| compound | space group | system | method | remark | result |
|---|---|---|---|---|---|
| Ni3Sn4 | R-3m | (10-11) surface, 10.5 Å film | r2SCAN | - | mean NN distance 2.556 Å; separation of the film's two opposite outermost atomic planes 8.953 Å; minimum atomic pair distance r_min 2.503 Å |
| YPt2Sn | - | (10-10)-oriented film, about 12 Å thick, with nickel in place of the outermost platinum | PBEsol | - | mean NN distance 2.634 Å; height difference Δz between the highest and lowest atoms 9.728 Å; nearest-neighbour separation between a substitutional atom and the host film 2.505 Å |
| PbClI(100) surface | P4/nmm | d_slab = 7.1 Å | r2SCAN | - | mean NN distance 2.995 Å; separation of the film's two opposite outermost atomic planes 6.260 Å; minimum atomic pair distance r_min 2.811 Å |
| marcasite-type NiSe2(100) surface | Pnnm | d_slab = 7.3 Å | r2SCAN | - | mean NN distance 2.323 Å; separation of the film's two opposite outermost atomic planes 6.747 Å; minimum atomic pair distance r_min 2.264 Å |
| Nb2Pd | I4/mcm | (100) surface, 9.5 Å film | r2SCAN | - | mean NN distance 2.582 Å; separation of the film's two opposite outermost atomic planes 7.159 Å; minimum atomic pair distance r_min 2.490 Å |
| Ca2Cu2AsSb(11-20) surface | P-6m2 | d_slab = 6.4 Å | r2SCAN | - | mean NN distance 2.589 Å; separation of the film's two opposite outermost atomic planes 4.892 Å; minimum atomic pair distance r_min 2.339 Å |
| HfTa4Ir5 | P4/mmm | (110) surface, 6.1 Å film | r2SCAN | - | mean NN distance 2.644 Å; separation of the film's two opposite outermost atomic planes 5.019 Å; minimum atomic pair distance r_min 2.591 Å |
| HfZrCoNi(110) surface | Amm2 | d_slab = 6.3 Å | r2SCAN | - | mean NN distance 2.522 Å; separation of the film's two opposite outermost atomic planes 4.924 Å; minimum atomic pair distance r_min 2.415 Å |
| La5Ag4Al(110) surface | P4/mmm | d_slab = 10.6 Å | r2SCAN | - | mean NN distance 3.142 Å; separation of the film's two opposite outermost atomic planes 8.293 Å; minimum atomic pair distance r_min 3.107 Å |
| Ag2Te2S | C2/m | (010) surface, 6.4 Å film | PBEsol | - | mean NN distance 2.502 Å; separation of the film's two opposite outermost atomic planes 5.320 Å; minimum atomic pair distance r_min 2.361 Å |
| MgCdHg3S5(11-20) surface | R3m | d_slab = 8.3 Å | HSE06 | - | mean NN distance 2.457 Å; separation of the film's two opposite outermost atomic planes 6.732 Å; minimum atomic pair distance r_min 2.384 Å |
| Zn3S2Se(11-20) surface | P3m1 | d_slab = 3.9 Å | r2SCAN | - | mean NN distance 2.270 Å; separation of the film's two opposite outermost atomic planes 2.525 Å; minimum atomic pair distance r_min 2.244 Å |
| Ta5WRu4(110) surface | P4/mmm | d_slab = 9.0 Å | r2SCAN | - | mean NN distance 2.636 Å; separation of the film's two opposite outermost atomic planes 6.808 Å; minimum atomic pair distance r_min 2.512 Å |
| Sc3GeN(101) surface | P4/mbm | d_slab = 5.3 Å | r2SCAN | - | mean NN distance 2.198 Å; separation of the film's two opposite outermost atomic planes 5.144 Å; minimum atomic pair distance r_min 1.923 Å |
| Mg2Pd3Sb | P-3m1 | (10-10) surface, 11.7 Å film | r2SCAN | - | mean NN distance 2.688 Å; separation of the film's two opposite outermost atomic planes 10.59 Å; minimum atomic pair distance r_min 2.520 Å |
| NiBiO4(110) surface | I4_1md | d_slab = 9.5 Å | r2SCAN | - | mean NN distance 1.911 Å; separation of the film's two opposite outermost atomic planes 9.033 Å; minimum atomic pair distance r_min 1.821 Å |
| Pt2Au2Cu3(100) surface | P-1 | d_slab = 8.1 Å | r2SCAN | - | mean NN distance 2.555 Å; separation of the film's two opposite outermost atomic planes 7.083 Å; minimum atomic pair distance r_min 2.481 Å |
| Co4Zn | I4/m | (100) surface, 8.3 Å film | r2SCAN | - | mean NN distance 2.414 Å; separation of the film's two opposite outermost atomic planes 7.577 Å; minimum atomic pair distance r_min 2.350 Å |
| Pt3Ag2(10-11) surface | R-3m | d_slab = 9.6 Å | r2SCAN | - | mean NN distance 2.715 Å; separation of the film's two opposite outermost atomic planes 8.998 Å; minimum atomic pair distance r_min 2.648 Å |
| NbIr(100) surface | Pmma | d_slab = 20.5 Å | r2SCAN | - | mean NN distance 2.714 Å; separation of the film's two opposite outermost atomic planes 18.50 Å; minimum atomic pair distance r_min 2.658 Å |
| Zr3W3N4(100) surface | C2 | d_slab = 3.9 Å | r2SCAN | - | mean NN distance 2.055 Å; separation of the film's two opposite outermost atomic planes 2.678 Å; minimum atomic pair distance r_min 1.986 Å |
| HgZnSeTe | Pmn21 | (100) surface, 8.5 Å film | r2SCAN | - | mean NN distance 2.534 Å; separation of the film's two opposite outermost atomic planes 7.309 Å; minimum atomic pair distance r_min 2.394 Å |
| Sc3Rh2(0001) surface | P-3m1 | d_slab = 11.0 Å | r2SCAN | - | mean NN distance 2.728 Å; separation of the film's two opposite outermost atomic planes 9.241 Å; minimum atomic pair distance r_min 2.708 Å |
| Ca2RhAl(11-20) surface | R3m | d_slab = 6.3 Å | r2SCAN | - | mean NN distance 2.681 Å; separation of the film's two opposite outermost atomic planes 4.125 Å; minimum atomic pair distance r_min 2.309 Å |
| Hf3Co2NiSi3(11-20) surface | P3m1 | d_slab = 5.9 Å | r2SCAN | - | mean NN distance 2.357 Å; separation of the film's two opposite outermost atomic planes 4.301 Å; minimum atomic pair distance r_min 2.238 Å |
| In2GaAlSe6(110) surface | C2/c | d_slab = 8.7 Å | HSE06 | - | mean NN distance 2.422 Å; separation of the film's two opposite outermost atomic planes 7.944 Å; minimum atomic pair distance r_min 2.324 Å |
| HfZrN2 | Pmmn | (100) surface, 14.1 Å film | r2SCAN | - | mean NN distance 2.205 Å; separation of the film's two opposite outermost atomic planes 12.65 Å; minimum atomic pair distance r_min 2.069 Å |
| Hf5MnSb2 | I4/mcm | (101) surface, 9.8 Å film | PBEsol | - | mean NN distance 2.677 Å; separation of the film's two opposite outermost atomic planes 8.555 Å; minimum atomic pair distance r_min 2.455 Å |
| HfZrSi2(110) surface | P4/mmm | d_slab = 5.3 Å | r2SCAN | - | mean NN distance 2.704 Å; separation of the film's two opposite outermost atomic planes 3.123 Å; minimum atomic pair distance r_min 2.700 Å |
| LiBa2AgP2(11-20) surface | P-6m2 | d_slab = 11.1 Å | HSE06 | - | mean NN distance 2.717 Å; separation of the film's two opposite outermost atomic planes 9.186 Å; minimum atomic pair distance r_min 2.350 Å |
| Cd3S2Te | Imm2 | (100) surface, 8.5 Å film | HSE06 | - | mean NN distance 2.541 Å; separation of the film's two opposite outermost atomic planes 7.385 Å; minimum atomic pair distance r_min 2.467 Å |
| ScCr2Ga4(101) surface | I4/mmm | d_slab = 3.9 Å | r2SCAN | doubtful: the cell's symmetry or starting geometry may have kept it from a lower structure | mean NN distance 2.405 Å; separation of the film's two opposite outermost atomic planes 2.477 Å; minimum atomic pair distance r_min 1.898 Å |